Calculated properties

Q: What does GGA-PBEsol give for a vanadium atom occupying a Ti lattice site in orthorhombic perovskite barium titanate (1 of 6 replaced)?
A: The a is 3.960 Å, the lattice parameter b is 5.640 Å, the c lattice constant is 5.646 Å, the average nearest-neighbor distance at the 6-coordinate dopant site is 1.958 Å and the volume change per atom is -1.348 %.

Task: estimate the GGA-PBEsol result for a neutral Nb-on-Ta antisite (site 2 of 2) in HfTa2Nb3N6 (space group Pm) (24-atom cell).
Answer: near-Fermi-level density of states (DOS, window half-width ≈ 0.4 eV) 0.276 states/eV per atom

Q: What does GGA-PBE give for MgZnTe2 (space group P-4m2)?
A: The mean atomic volume is 32 A^3/atom.

Q: What does PBE+D3(BJ) give for a sheet of MoReS4 (space group #6) (4 ML)?
A: The near-Fermi-level density of states (DOS, window half-width ≈ 0.2 eV) is 0.470 states/eV per atom.

Task: estimate the vdW-DF-C09 result for the neutral Cu_{Cr} defect in copper thiochromite (CuCr2S4) (space group #141) (relative to the pure elements, supercell of 28 atoms) (remark: doubtful: it includes the strain energy of another functional's geometry).
Answer: formation energy E_f 2.2 eV

Task: estimate the rev-vdW-DF2 result for a sheet of CrTaTe4 (space group #31) (1 layer thick).
Answer: work function φ 4.8 eV

Q: What does GGA-PBEsol give for the (010) surface plane of CaPtGa (space group #62) (thickness t = 6.6 Å)?
A: The E_surf is 1.1 J/m^2.

Q: What does r2SCAN+D3(BJ) give for Sn2S2SeTe (space group #8)?
A: The near-Fermi-level density of states (DOS, window half-width ≈ 0.4 eV) is 0.172 states/eV per atom.

Q: What does HSEsol give for the P_{C} defect (site 6 of 6) in SnSi5C6 (space group #156) (1 of 24 replaced) (remark: doubtful)?
A: The net magnetic moment of the simulation cell (spin only) is 0.500 μ_B and the max. atomic spin moment m_s is 0.007 μ_B.

Q: What does HSE give for a sheet of Zn2NCl (space group #160) (1 layer thick) (remark: doubtful)?
A: The EA is 3.1 eV.

Q: What does GGA-PBEsol give for a (100) film of MgZn2Te3 (about 11 Å thick ({110} on the underlying cubic axes), with S for the outermost Te)?
A: The avg. NN distance r_NN is 2.471 Å, the thickness excluding van der Waals radii is 8.265 Å and the nearest-neighbour separation between a substitutional atom and the host film is 2.296 Å.

Q: What does GGA-PBEsol give for GdAl2GaO6 (space group #8)?
A: The theoretical E_gap is 2.9 eV.

Task: estimate the PBEsol+U result for the Cl_{O} defect in tetragonal scheelite bismuth vanadate (12.5% Cl-doped).
Answer: net magnetic moment of the simulation cell (spin only) 1 μ_B and max. atomic spin moment m_s 1.003 μ_B

Q: What does r²SCAN give for the neutral V_{Pt} defect in B19 TiPt (space group #51) (32-atom simulation cell, Ti-rich chemical potentials)?
A: The formation energy E_f is 1.3 eV.

Q: What does MS2 give for a (001) film of NbC (about 11 Å thick)?
A: The near-Fermi-level density of states (DOS, window half-width ≈ 0.2 eV) is 0.352 states/eV per atom.

Q: What does WC give for the (100) surface plane of ThCu2Si2 (space group #139) (thickness t = 8.2 Å)?
A: The near-Fermi-level density of states (DOS, window half-width ≈ 0.2 eV) is 0.495 states/eV per atom.